First-principles data

Calculations on YMoB4 [Pbam] (temperature: 334, mass of: Mo, mass: 52.0) with Boltzmann equation in r2SCAN, with Mo's mass set to 52 yield an off-diagonal share of the phonon thermal conductivity at 334 K from r2SCAN Boltzmann transport with one atomic species assigned a different mass of 1.18 %, a four-phonon contribution to the total scattering rate of heat-carrying phonons at 334 K with one element's mass modified (BTE, r2SCAN) of 1.3 %, a phonon mean free path at 50% cumulative lattice thermal conductivity at 334 K (BTE, r2SCAN, one element's mass changed) of 180.5 nm, a r2SCAN phonon thermal conductivity in the a direction at 334 K from Boltzmann transport theory with one element's mass artificially altered of 30.54 W m⁻¹ K⁻¹, a r2SCAN lattice thermal conductivity κ_lat in the b direction at 334 K from the Boltzmann transport equation with one element's mass altered of 28.25 W m⁻¹ K⁻¹ and a c-axis lattice thermal conductivity at 334 K from the Boltzmann transport equation in r2SCAN with the atomic mass of one element altered of 35.27 W m⁻¹ K⁻¹.